Computed values

We ran r2SCAN on the (0 1 0) facet of matteuccite (NaHSO4·H2O) (O (out of HO) termination above H (out of HO) and H) and found that its occupied surface-state level above the bulk VBM is 0.41 eV and its azimuthally averaged tensile surface stress is 0.6 N/m. When the (0 0 1) facet of CuMg(SeO4)2 (space group P21/c) (O termination above O, Se, O and O) is calculated with r2SCAN, the occupied surface-state level above the bulk VBM is 0.88 eV and the azimuthally averaged tensile surface stress is 0.2 N/m. We ran r2SCAN on the (1 0 0) facet of lithium indium diphosphate (space group P21) (O termination above O) and found that its occupied surface-state level above the bulk VBM is 0.45 eV, its onset of empty surface states below the bulk CB edge is 0.65 eV and its azimuthally averaged tensile surface stress is 0.1 N/m. When the (10-10) surface of NH4In(HPO3)2 (space group P63mc) (ending in half a plane of H2P2 over O) is calculated with r2SCAN+rVV10, the occupied surface-state level above the bulk VBM is 0.95 eV, the onset of empty surface states below the bulk CB edge is 1.89 eV and the azimuthally averaged tensile surface stress is 0.6 N/m. We ran r2SCAN on the (0 0 1) facet of Gd2GeO5 (space group P21/c) (O (out of GdO) termination above Gd, Ge, half a layer of O, O, O, Gd (out of GdO), GdO, O, O, Gd, Ge, 4 O, Ge, Gd, O, O, GdO and GdO) and found that its occupied surface-state level above the bulk VBM is 0.83 eV and its azimuthally averaged tensile surface stress is 1.6 N/m. We ran r2SCAN on the (10-14) facet of KTlO2 (space group R-3m) (O termination above KTl) and found that its occupied surface-state level above the bulk VBM is 0.18 eV and its azimuthally averaged tensile surface stress is 1.9 N/m. We ran r2SCAN on the (1 -1 1) facet of Cs2Al2O(PO4)2 (space group P-1) (O termination above O and AlO) and found that its occupied surface-state level above the bulk VBM is 0.44 eV and its azimuthally averaged tensile surface stress is 0.2 N/m. When the (110) surface of NiSb2O6 (space group P42/mnm) (ending in 3 O over Ni2Sb4O6) is calculated with r2SCAN+U, the occupied surface-state level above the bulk VBM is 1.22 eV and the azimuthally averaged tensile surface stress is 0.6 N/m. When the (10-10) surface of PbBPO5 (space group P3121) (ending in O over O and PbP) is calculated with r2SCAN, the occupied surface-state level above the bulk VBM is 0.77 eV and the azimuthally averaged tensile surface stress is 0.5 N/m. We ran r2SCAN on the (0 1 0) facet of Na2Pd(NO3)4 (space group P21/c) (half a layer of O termination above N, 2 O, half a layer of O, O, N, Na, O, Pd, O, Na, N, O, 2 O, 2 O, N, N, 2 O, 2 O and O) and found that its occupied surface-state level above the bulk VBM is 0.39 eV and its azimuthally averaged tensile surface stress is 0.1 N/m. We ran r2SCAN on the (0 0 1) facet of Sr3Ga4O9 (space group P-1) (GaO termination above O) and found that its occupied surface-state level above the bulk VBM is 0.59 eV and its azimuthally averaged tensile surface stress is 0.5 N/m. When the (10-11) surface of KYO2 (space group R-3m) (ending in half a plane of K over O) is calculated with r2SCAN, the occupied surface-state level above the bulk VBM is 0.35 eV and the azimuthally averaged tensile surface stress is 0.4 N/m. When the (110) surface of Ca2TaN3 (space group Cmc21) (ending in N over CaTaN) is calculated with r2SCAN, the occupied surface-state level above the bulk VBM is 0.22 eV, the onset of empty surface states below the bulk CB edge is 1.66 eV and the azimuthally averaged tensile surface stress is 1.6 N/m. When the (0 0 1) facet of GdMoO4Cl (space group C2/m) (Cl termination above Gd, 2 O, O and Mo) is calculated with r2SCAN, the occupied surface-state level above the bulk VBM is 0.52 eV and the azimuthally averaged tensile surface stress is 0.2 N/m. We ran r2SCAN on the (0 0 1) facet of BaCu2Ge2O7 (space group Pnma) (2 O termination above 2 Cu) and found that its occupied surface-state level above the bulk VBM is 0.17 eV, its onset of empty surface states below the bulk CB edge is 0.44 eV and its azimuthally averaged tensile surface stress is -0.3 N/m. We ran r2SCAN on the (10-10) facet of 6H-perovskite Ba3CaRu2O9 (2 Ba (out of Ba2Ru2) termination above 2 O, 2 O, 2 Ru (out of Ba2Ru2) and 4 O) and found that its occupied surface-state level above the bulk VBM is 0.23 eV and its azimuthally averaged tensile surface stress is 0.8 N/m. When the (0 1 0) facet of monoclinic manganese metavanadate (MnV2O6 termination above MnV2O6) is calculated with r2SCAN+U, the occupied surface-state level above the bulk VBM is 0.11 eV and the azimuthally averaged tensile surface stress is 1.5 N/m. When the (1 1 0) facet of zircon-type lutetium orthovanadate (space group I41/amd) (2 O termination above LuV) is calculated with r2SCAN, the occupied surface-state level above the bulk VBM is 0.39 eV and the azimuthally averaged tensile surface stress is 1.9 N/m. We ran r2SCAN on the (110) surface of GaAlN2 (space group Pmc21) (ending in GaAlN2 over GaAlN2) and found that its occupied surface-state level above the bulk VBM is 0.33 eV, its onset of empty surface states below the bulk CB edge is 0.56 eV and its azimuthally averaged tensile surface stress is -1.6 N/m. When the (1 0 0) facet of Zn2Ge3O8 (space group P4332) (half a layer of Zn termination above Ge3O8, 2 Zn, Ge3O8, 2 Zn, Ge3O8 and 2 Zn) is calculated with r2SCAN, the occupied surface-state level above the bulk VBM is 0.73 eV and the azimuthally averaged tensile surface stress is 0.9 N/m. We ran r2SCAN on the (1 1 0) facet of Bi2TeO6 (space group Cmce) (half a layer of TeO2 termination above O) and found that its occupied surface-state level above the bulk VBM is 0.57 eV and its azimuthally averaged tensile surface stress is 0.2 N/m. When the (01-12) facet of SrMn(CO3)2 (space group R-3) (half a layer of O termination above C, O, half a layer of O and SrMn) is calculated with r2SCAN+U, the occupied surface-state level above the bulk VBM is 0.10 eV and the azimuthally averaged tensile surface stress is 0.4 N/m. When the (1 0 -1) facet of BaAu2(SO4)4 (space group C2/m) (2 O termination above 2 O and S2O2) is calculated with r2SCAN, the occupied surface-state level above the bulk VBM is 0.33 eV and the azimuthally averaged tensile surface stress is 0.4 N/m. We ran r2SCAN on the (2 0 1) facet of ordered Mg0.8Zn0.2O (space group C2/m) (half a layer of Zn termination above O) and found that its occupied surface-state level above the bulk VBM is 0.11 eV, its onset of empty surface states below the bulk CB edge is 1.50 eV and its azimuthally averaged tensile surface stress is 1.7 N/m. When the (0 0 1) facet of Na2Li2B2O5 (space group Cmcm) (half a layer of NaO termination above B) is calculated with r2SCAN, the occupied surface-state level above the bulk VBM is 0.26 eV and the azimuthally averaged tensile surface stress is -1.0 N/m. When the (01-12) facet of boron subarsenide (B6As) (3 B termination above As) is calculated with r2SCAN, the occupied surface-state level above the bulk VBM is 0.55 eV, the onset of empty surface states below the bulk CB edge is 0.21 eV and the azimuthally averaged tensile surface stress is -0.8 N/m. We ran r2SCAN on the (1 0 2) facet of monoclinic lanthanum vanadate (2 O (out of LaVO4) termination above LaVO2 (out of LaVO4) and LaVO4) and found that its occupied surface-state level above the bulk VBM is 0.84 eV and its azimuthally averaged tensile surface stress is 0.4 N/m. When the (1 0 0) facet of calcium manganite (space group Pnma) (2 O termination above Ca) is calculated with r2SCAN+U, the occupied surface-state level above the bulk VBM is 0.42 eV and the azimuthally averaged tensile surface stress is 0.2 N/m. We ran r2SCAN on the (110) surface of AgRh(SO4)2 (space group C2/m) (ending in half a plane of O over S, half a plane of O and 2 O) and found that its occupied surface-state level above the bulk VBM is 0.42 eV, its onset of empty surface states below the bulk CB edge is 0.44 eV and its azimuthally averaged tensile surface stress is 0.5 N/m. We ran r2SCAN+rVV10 on the (1 0 1) facet of chalcopyrite GaSb0.5As0.5 (half a layer of Ga termination above Sb) and found that its occupied surface-state level above the bulk VBM is 0.29 eV and its azimuthally averaged tensile surface stress is 0.6 N/m. When the (0 1 0) facet of α-iron tetraphosphide (space group P21/c) (half a layer of Fe termination above 2 P, 2 P and Fe) is calculated with r2SCAN, the occupied surface-state level above the bulk VBM is 0.12 eV, the onset of empty surface states below the bulk CB edge is 0.84 eV and the azimuthally averaged tensile surface stress is 1.1 N/m. When the (0 0 1) facet of ordered Ga1.5Al0.5O3 (space group P-1) (2 O termination above GaAl) is calculated with r2SCAN, the occupied surface-state level above the bulk VBM is 1.29 eV and the azimuthally averaged tensile surface stress is -0.7 N/m.